Simulation summary

formula  space group  case  method  result
indium aluminum arsenide In2AlAs3  No. 44  (010) surface, 18.9 Å thick film  DFT-PBEsol  average nearest-neighbor distance ⟨dNN⟩ 2.518 angstrom; vertical distance between the film's topmost and bottommost nuclei 17.14 angstrom; closest atom–atom distance 2.453 angstrom
intermetallic CaLi2 (100)  No. 139  9.5 Å thick film  DFT-PBEsol  WF 3.01 eV
cubic indium germanate  -  -  DFT-PBE  heat of formation -1.57 eV/atom
marcasite-type OsP2  Pnnm  (010) surface, 11.8 Å film  WC  electron affinity 4.85 eV